Compound, Case, Method, Remark, Distance between the ruthenium solute and its closest tantalum neighbor [angstrom], Distance between the ruthenium solute and its closest copper neighbor [angstrom], q_Bader of the Ru solute [e], m_Hirshfeld of the Ru solute [μB], Voronoi volume of the Ru solute [Å³]
Ru atom at the Cu/Ta2N coincidence interface with Cu(111) parallel to Ta-terminated trigonal Ta2N(0001), "most favorable segregation site, 1 solute per 0.72 nm², supercell with 13:9 surface cells, rotation angle 13.9°, in-plane strains in Ta2N of -1.2% and -1.2%", r2SCAN, "an idealized interface, with no sites tried inside the Ta2N", 2.44, 2.51, -0.64, 0.00, 13.1